Q: What does r2SCAN meta-GGA give for a V_Ni× center (4-fold site) in IrNi3Y2Ge4 in P-4m2 (supercell of 30 atoms)?
A: The avg. 1NN radial relaxation around the defect (+ outward, − inward) is -0.090 angstrom and the maximum change in position of a host atom is 0.120 angstrom.

Q: What does r2SCAN meta-GGA give for a V_Ti× center in AlTiLaGe2 in I-4m2 (supercell of 25 atoms)?
A: The avg. 1NN radial relaxation around the defect (+ outward, − inward) is -0.053 angstrom and the maximum change in position of a host atom is 0.067 angstrom.

Task: estimate the r2SCAN meta-GGA result for a V_P× center in Zn2Pd8P in P4/mmm (supercell of 44 atoms).
Answer: avg. 1NN radial relaxation around the defect (+ outward, − inward) -0.037 angstrom and maximum change in position of a host atom 0.037 angstrom

Q: What does DFT (PBEsol) give for a neutral Ca vacancy in rorisite (CaFCl) in P4/nmm (under +1.2% of biaxial strain in the (001) plane, 24-atom cell)?
A: The avg. 1NN radial relaxation around the defect (+ outward, − inward) is 0.199 angstrom and the maximum change in position of a host atom is 0.199 angstrom.

Task: estimate the r2SCAN meta-GGA result for a neutral Al vacancy in Sc2Co3Al in R-3m (24-atom cell).
Answer: avg. 1NN radial relaxation around the defect (+ outward, − inward) -0.085 angstrom and maximum change in position of a host atom 0.087 angstrom

Q: What does HSE06 hybrid DFT give for a neutral H vacancy (site 2 of 2) in Cs2PdH4 in P42/mnm (28-atom cell)?
A: The avg. 1NN radial relaxation around the defect (+ outward, − inward) is 0.041 angstrom and the maximum change in position of a host atom is 0.059 angstrom.

Q: What does r2SCAN meta-GGA give for a Ta_Ru× center in Ru2TaTi3 in P4/mmm (supercell of 24 atoms)?
A: The avg. 1NN radial relaxation around the defect (+ outward, − inward) is 0.034 angstrom and the maximum change in position of a host atom is 0.063 angstrom.

Task: estimate the r2SCAN meta-GGA result for a V_Pd× center (8-fold site) in Pd4HfCa3 in P4/mmm (supercell of 32 atoms).
Answer: avg. 1NN radial relaxation around the defect (+ outward, − inward) 0.024 angstrom and maximum change in position of a host atom 0.029 angstrom

Q: What does r2SCAN meta-GGA give for a neutral S vacancy (site 2 of 2) in Pb4S3Se in P-1 (32-atom cell)?
A: The avg. 1NN radial relaxation around the defect (+ outward, − inward) is -0.043 angstrom and the maximum change in position of a host atom is 0.078 angstrom.

Task: estimate the r2SCAN meta-GGA result for a V_Zn× center (site 4 of 5) in Zn5Hg3SSe7 in Pm (supercell of 32 atoms).
Answer: avg. 1NN radial relaxation around the defect (+ outward, − inward) -0.117 angstrom and maximum change in position of a host atom 0.171 angstrom

Q: What does r²SCAN+D3(BJ) give for a S_Sn× center in berndtite (tin(IV) sulfide) in P-3m1 (supercell of 27 atoms)?
A: The avg. 1NN radial relaxation around the defect (+ outward, − inward) is -0.098 angstrom and the maximum change in position of a host atom is 0.103 angstrom.

Q: What does DFT (PBEsol) give for a neutral Ni-on-Co antisite in CoNi4Cu3 in P2/m (32-atom cell)?
A: The avg. 1NN radial relaxation around the defect (+ outward, − inward) is 0.004 angstrom and the maximum change in position of a host atom is 0.031 angstrom.

Task: estimate the r2SCAN meta-GGA result for a Ni_P× center in NiHfP in Pnma (supercell of 24 atoms).
Answer: avg. 1NN radial relaxation around the defect (+ outward, − inward) 0.005 angstrom and maximum change in position of a host atom 0.184 angstrom

Q: What does r2SCAN meta-GGA give for a V_In× center in ordered InAs0.25Sb0.75 in I-42m (supercell of 32 atoms)?
A: The avg. 1NN radial relaxation around the defect (+ outward, − inward) is -0.294 angstrom and the maximum change in position of a host atom is 0.345 angstrom.

Task: estimate the r2SCAN meta-GGA result for a neutral Ga vacancy (next to 5 Ga) in BaPdGa6 in P4/mmm (32-atom cell).
Answer: avg. 1NN radial relaxation around the defect (+ outward, − inward) -0.017 angstrom and maximum change in position of a host atom 0.100 angstrom

Q: What does DFT (PBEsol) give for a V_In× center (site 4 of 5) in ordered In0.875Ga0.125Te in C2 (supercell of 32 atoms)?
A: The avg. 1NN radial relaxation around the defect (+ outward, − inward) is -0.064 angstrom and the maximum change in position of a host atom is 0.429 angstrom.

Q: What does r2SCAN meta-GGA give for a neutral Au-on-Pd antisite (site 4 of 5) in Pd14AuBi in P4/mmm (32-atom cell)?
A: The avg. 1NN radial relaxation around the defect (+ outward, − inward) is 0.017 angstrom and the maximum change in position of a host atom is 0.018 angstrom.

Q: What does r2SCAN meta-GGA give for a V_Al× center in AlNi9Hf2 in P4/mmm (supercell of 48 atoms)?
A: The avg. 1NN radial relaxation around the defect (+ outward, − inward) is -0.051 angstrom and the maximum change in position of a host atom is 0.074 angstrom.

Task: estimate the r2SCAN meta-GGA result for a V_Bi× center (site 1 of 2) in La8SiBi5 in I-4 (supercell of 28 atoms).
Answer: avg. 1NN radial relaxation around the defect (+ outward, − inward) -0.019 angstrom and maximum change in position of a host atom 0.121 angstrom

Q: What does r2SCAN meta-GGA give for a V_P× center in Al3P2Sb in Imm2 (supercell of 54 atoms)?
A: The avg. 1NN radial relaxation around the defect (+ outward, − inward) is -0.169 angstrom and the maximum change in position of a host atom is 0.421 angstrom.

Q: What does r2SCAN meta-GGA give for a Ni_Ga× center in GaNi6Ta in P4/mmm (supercell of 32 atoms)?
A: The avg. 1NN radial relaxation around the defect (+ outward, − inward) is -0.016 angstrom and the maximum change in position of a host atom is 0.032 angstrom.

Task: estimate the DFT (PBEsol) result for a V_Br× center (site 2 of 3) in ordered K0.4Li0.6Br in C2/m (supercell of 30 atoms).
Answer: avg. 1NN radial relaxation around the defect (+ outward, − inward) -0.075 angstrom and maximum change in position of a host atom 0.195 angstrom

Q: What does r2SCAN meta-GGA give for a V_Lu× center in AlAuLu in P31m (supercell of 27 atoms)?
A: The avg. 1NN radial relaxation around the defect (+ outward, − inward) is -0.020 angstrom and the maximum change in position of a host atom is 0.095 angstrom.

Task: estimate the r2SCAN meta-GGA result for a neutral Zr vacancy (next to 4 Cu and 3 P) in Zr2CuP in Amm2 (28-atom cell).
Answer: avg. 1NN radial relaxation around the defect (+ outward, − inward) -0.167 angstrom and maximum change in position of a host atom 0.399 angstrom

Q: What does HSE06 hybrid DFT give for a V_Hf× center in HfY2O5 in C2/c (supercell of 32 atoms) (remark: doubtful: the cell, or its vacuum, may be too small for this result)?
A: The avg. 1NN radial relaxation around the defect (+ outward, − inward) is 0.228 angstrom and the maximum change in position of a host atom is 1.096 angstrom.

Q: What does r2SCAN meta-GGA give for an Au_Al× center in AlAu2Mn in P63/mmc (supercell of 32 atoms)?
A: The avg. 1NN radial relaxation around the defect (+ outward, − inward) is 0.117 angstrom and the maximum change in position of a host atom is 0.117 angstrom.

Q: What does DFT (PBEsol) give for a Co_Ag× center (site 2 of 2) in Cu3Ag2Co3 in Cm (supercell of 24 atoms)?
A: The avg. 1NN radial relaxation around the defect (+ outward, − inward) is -0.080 angstrom and the maximum change in position of a host atom is 0.185 angstrom.

Task: estimate the r2SCAN meta-GGA result for a V_Pd× center in GaPd6Ba2As in R-3m (supercell of 30 atoms).
Answer: avg. 1NN radial relaxation around the defect (+ outward, − inward) 0.050 angstrom and maximum change in position of a host atom 0.240 angstrom

Q: What does r2SCAN meta-GGA give for a neutral Pt vacancy (next to 4 Pt, 7 Zn and 1 Zr) in ZrPt6Zn5 in C2/m (36-atom cell)?
A: The avg. 1NN radial relaxation around the defect (+ outward, − inward) is -0.042 angstrom and the maximum change in position of a host atom is 0.120 angstrom.

Task: estimate the r2SCAN meta-GGA result for a Pt_Ge× center in Pt4CaGe2 in P42/mnm (supercell of 28 atoms).
Answer: avg. 1NN radial relaxation around the defect (+ outward, − inward) 0.117 angstrom and maximum change in position of a host atom 0.202 angstrom

Q: What does r2SCAN meta-GGA give for a P_Cu× center (site 2 of 2) in Cu2MgP2O8 in P1 (supercell of 26 atoms)?
A: The avg. 1NN radial relaxation around the defect (+ outward, − inward) is -0.041 angstrom and the maximum change in position of a host atom is 0.690 angstrom.

Task: estimate the DFT (PBEsol) result for a V_C× center in Ge6SiC in P1 (supercell of 32 atoms).
Answer: avg. 1NN radial relaxation around the defect (+ outward, − inward) -0.141 angstrom and maximum change in position of a host atom 1.495 angstrom